Computed values

Within PBE+D3(BJ), Al2SbAs in P3m1 is found to have a lowest optical-branch frequency at the BZ center (negative for an imaginary mode) of 51.82 1/cm. Within DFT (PBEsol), SiO2 in P6_222 (+3% biaxial strain in the (10-10) plane, other dimensions held) is found to have a lowest optical-branch frequency at the BZ center (negative for an imaginary mode) of 98.02 1/cm. GeSi7 in R3 was studied in CHGNet 0.3.0 (machine-learned potential), where its lowest optical-branch frequency at the BZ center (negative for an imaginary mode) equals 93.13 1/cm. delta-WN (-1.5% biaxial strain in the (0001) plane) was studied in DFT (PBEsol), where its lowest optical-branch frequency at the BZ center (negative for an imaginary mode) equals 478.0 1/cm.